Computed values

Ti(NH3)F3* → TiF3* + NH3* on N/Ti-terminated TiN(100) by optB88-vdW//rev-vdW-DF2 (remark: the same calculation in rev-vdW-DF2 missed its lab check) => energy barrier for the surface reaction from the adsorbed initial state 0.86 eV
pair of neutral Mg and Cs atoms in vacuum, zero of energy at infinitely separated atoms, lowest electronic state obtained by scalar-relativistic PBE0 (remark: not checked against measurements) => interaction potential at an internuclear distance of 0.2 Å 11407.5 eV, interaction potential at an internuclear distance of 0.25 Å 7042.7 eV, interaction potential at an internuclear distance of 0.3 Å 4692.2 eV, interaction potential at an internuclear distance of 0.35 Å 3252.9 eV, interaction potential at an internuclear distance of 0.4 Å 2296.9 eV, interaction potential at an internuclear distance of 0.45 Å 1666.0 eV
reaction [Au(NH3)(H2O)3]³⁺ ⇌ [Au(NH3)(OH)(H2O)2]²⁺ + H⁺ in aqueous solution by DLPNO-CCSD(T)/CBS//B3LYP-D4 plus ωB97M-V/SMD solvation with no outer waters and a literature proton hydration energy (remark: the same calculation in ωB97M-V/SMD missed its lab check; the method's mean absolute error on like measurements is 4.4 log units) => −log₁₀ Ka (T = 25 °C) -17.2
single N-for-Al substitution in the terminating Al plane of RuAl(100), N displaced from the lattice site after relaxation by BEEF-vdW on rescaled rev-vdW-DF2 geometries (remark: the same calculation in rev-vdW-DF2 missed its lab check on pure metals) => substitution energy E_sub with NH3 gas minus 3/2 H2 as the N reservoir and solid Al as the Al reservoir 2.87 eV, energy of segregation from the corresponding site 5.8 Å deep to this site (negative if favorable) -1.98 eV
gaseous GaH2Et⁻, doublet, anion of: ethyldihydridogallium by ωB97X-D3(BJ) => center–ligand internuclear distance R(Ga–H) 1.623 angstrom, center–ligand internuclear distance R(Ga–C) 2.040 angstrom, smallest ∠(C–Ga–H) 110 deg, largest angle subtended at Ga by C and H 112 deg, hydrogen–gallium–hydrogen angle 112 deg
hydroxylated MgO(111), with 13.1 bridging OH per nm², band of the symmetric Mo-O stretch of O bonded to Mo (one mode per cell) at the reacting site after the step O-H* + MoO2Cl2 → O-MoO2Cl* + HCl, slab model with a cell area of 0.9 nm² by PBEsol (remark: such values missed their lab check in r2SCAN+rVV10; the product may have lower forms) => vibrational frequency in the harmonic approximation 956 cm^-1
pair of neutral Na and Cu atoms in vacuum, lowest-lying state found, central collision (b = 0), energy in the centre-of-mass frame by scalar-relativistic CCSD(T) (remark: not checked against measurements) => minimum internuclear distance at a collision energy of 3000 eV 0.2813 angstrom
Si-N cleavage reaction in silicon nitride wet etching by aqueous OH⁻ (model cluster Si(NH2)(OH)2-N(SiH3)2), explicit solvation by 3 further H2O, 1 mol dm⁻³ etchant, by an associative mechanism by LC-ωPBE-D3(BJ)/SMD//B3LYP-D4 (remark: this method missed its lab check; in ωB97M-V/SMD it lies below a neighboring minimum, so is no barrier from that side) => Gibbs free energy of TS3 (H transfer) relative to the separated reactants at 25 °C 20.8 kJ/mol
cubic aluminium (Fm-3m), (111)[11-2] shear with a fixed superimposed hydrostatic pressure of 4 GPa, other stresses relaxed to their hydrostatic values, stress and strain in excess of the hydrostatic preload by PBEsol => true (Cauchy) shear stress when sheared by 1.4% 0.51 GPa, true (Cauchy) shear stress when sheared by 3.5% 1.26 GPa, true (Cauchy) shear stress when sheared by 7% 2.42 GPa, true (Cauchy) shear stress when sheared by 10.5% 3.17 GPa, true (Cauchy) shear stress when sheared by 14% 3.66 GPa
gallium(III) arsenide, point defect As_Ga, overall spin moment 0 μB when the defect charge is +2, 1 μB when it is +1 by HSE06 (remark: such values missed their lab check) => structural relaxation energy of the q = +2 state from the atomic positions of the q = +1 state 0.16 eV, Huang–Rhys S of the final charge state +2 after a vertical transition at the geometry of charge state +1 7.5, effective mode energy in charge state +2, one-dimensional +2/+1 configuration coordinate 20 meV, structural relaxation energy of the q = +1 state from the atomic positions of the q = +2 state 0.16 eV, Huang–Rhys S of the final charge state +1 after a vertical transition at the geometry of charge state +2 7.9, effective mode energy in charge state +1, one-dimensional +2/+1 configuration coordinate 20 meV
F⁻-induced Si–N bond scission in Si(NH2)F2-NH2 (a cluster representing silicon nitride) in water, explicit solvation by 3 further H2O, 1 mol dm⁻³ etchant, by an associative mechanism by LC-ωPBE-D3(BJ)/SMD//B3LYP-D4 (remark: this method missed its lab check; the change with temperature is unreliable; ωB97M-V's Si-N barriers are far below those from measured etch rates) => per-bond log10 TST rate (rate in s⁻¹) for 1 M etchant at T = 80 °C 3.5
180° domain boundary on (11-20) in wurtzite Al0.917Lu0.083N, armchair polarity-inversion boundary, single sample of random alloy occupancy over 240 sites by HSE06 on r²SCAN+rVV10 geometries (remark: not checked against measurements) => domain wall formation energy per unit area 249 mJ/m², average activation energy per unit wall area for moving a flat domain wall by one step 275 mJ/m²
bilayer heterojunction with a PtS2 top layer and a polar CuInP2S6 bottom layer, (√3×√3)R30° on (1×1), polar layer strained to fit, with PtS2 on its Cu-free face and its dipole pointing away from that face by rev-vdW-DF2 with spin-orbit coupling (remark: not checked against measurements) => calculated energy gap 1.25 eV
Cu2O(100) with 5.6×10¹⁴ cm⁻² bridging OH (copper native oxide model), reaction Hf(MeCp)2Me(OMe) → Hf(MeCp)2(OMe)* + Me* (Hf(MeCp)2Me(OMe) = methoxo(methyl)bis(methylcyclopentadienyl)hafnium), 1.43 nm² periodic slab model by r²SCAN+rVV10 => r(Hf–O) for the bond formed, product structure 2.06 angstrom, r(C–Cu) for the bond formed, product structure 1.89 angstrom
Cu(2 ML)/Rh(111) (pseudomorphic) by r²SCAN+rVV10 (remark: the slab's magnetism may be an artefact; the added element's arrangement is assumed) => WF 4.60 eV
amorphous SiO2 surface bearing 4.1 OH groups per nm², reaction [C7H17NO2Si]H* + MoCl5 → [C7H17NO2Si]MoCl4* + HCl at a full inhibitor layer of (3-aminopropyl)triethoxysilane (bound by APTES + H* → SiC7H18NO2* + C2H6O; 1.4 per nm²), in-plane cell area 1.45 nm², pressure of the gas 10 Pa by transition-state theory on optB88-vdW//r²SCAN+rVV10 (remark: not checked against measurements; an unconfirmed saddle; one patch of a glass that a learned potential made; the slab has a lower form; with estimated vibrations) => Arrhenius activation energy of the reaction from the adsorbed state at 400 °C 0.43 eV, log10 of the rate constant from the adsorbed state in s⁻¹ at 400 °C 9.6, log10 kr (reverse reaction, kr in s⁻¹) at 400 °C 8.9, base-10 logarithm of the reactive sticking coefficient, 400 °C -1.5
freestanding (011)-oriented HfO2 thin film 8 cation layers thick, cut from the ferroelectric orthorhombic Pca2_1 phase, polarization along c, NH substituted for O on both surfaces, 1 per surface per 37 Å² cell by r²SCAN+rVV10 (remark: not checked against measurements; it may have no barrier to the lower form; sensitive to the arrangement of H; only metastable) => E_vac at the face with positive polarisation charge referenced to E_vac at the face with negative polarisation charge -1.29 eV
aqueous [WOCl(OH)2(H2O)2], distorted octahedral, doublet by ωB97M-V/SMD//B3LYP-D4 with no outer waters => HOMO energy level (E_HOMO) -8.158 eV, ε_LUMO (orbital may be diffuse) 0.315 eV, solvation free energy (continuum model) -150.1 kJ/mol, total dipole μ_tot 11.79 D
cubic nickel monoaluminide (Pm-3m), freestanding (110) thin film (t = 0.4 nm), thickness of 2 atomic planes by r2SCAN (remark: this method missed its lab check on elements' work functions) => workfunction ϕ 4.85 eV
a-InGaZnO (In:Ga:Zn = 10:1:1), O atom (bonded to 4 In; 3.00 Å from the defect) at interstitial H (charge +1; as a hydroxyl; nearest metals In at 2.6 Å, In at 2.7 Å, In at 2.7 Å, Ga at 2.9 Å and In at 3.0 Å) by r2SCAN (remark: such values missed their lab check; a learned potential made the glass; the sign means little, as η is near 1) => oxygen-17 quadrupolar coupling C_Q -2.71 MHz, electric-field-gradient (EFG) asymmetry η 1
bulk MgCl2 (R-3m), etch reaction MgCl2(s) + 2 pyridine(g) → MgCl2(py)2(g) (py = pyridine) by HSE06-D3(BJ)//r²SCAN+rVV10 (remark: only r2SCAN+rVV10 has a lab check's verdict) => overall reaction energy per removed atom 0.08 eV
post-reaction complex in the gas-phase reaction of CH3CH2SH with Si(O)(OSiH3)3 to give CH3CHSH and Si(OH)(OSiH3)3, doublet; second reactant: a molecular model of a non-bridging oxygen, which is an Si-O radical; surface modeled: silica by ωB97M-V//ωB97X-D3(BJ) (remark: not checked against measurements) => H − H(separated reactants) at 298 K -142.6 kJ/mol
aqueous cleavage of the Si-Si bond of SiH2-SiH2 in the ring SiH2(SiH2)5 (a cluster model of amorphous silicon) by water, neat H₂O, 3 added explicit H₂O, direct route other than the lowest-lying one located, no intermediate adduct by PBE0-D3(BJ)/SMD//B3LYP-D4 (remark: this method missed its lab check; rough, as a constrained structure stands in for a saddle) => effective activation Gibbs energy at 25 °C (maximum rise above the lowest preceding minimum, reactants included) 134.4 kJ/mol
Hf0.5Zr0.5O2:C (Pca2₁, C on 6.25% of cation sites), cell relaxed to zero stress, single Hf15Zr15C2O64 SQS, lowest-energy polarization inversion path found with no imposed uniformity, 32 f.u. by r²SCAN+rVV10 (remark: not checked against measurements) => polarization reversal barrier 57.0 meV per formula unit